Calculated properties

In the lab, BeS (zincblende, F-43m) shows a formation enthalpy of -56 kcal/mol (298.15 K, solution calorimetry).
Task: estimate the PBE result for wurtzite beryllium monosulfide (#186).
Answer: formation enthalpy -1.1 eV atom⁻¹